r2SCAN+rVV10 gives Nb on W's site beside C on Se's site in free-standing monolayer 2H-WSe2 (remark: not checked against measurements) a formation energy when neutral (from bcc Nb, graphite, bcc W and solid Se) of 2.21 eV.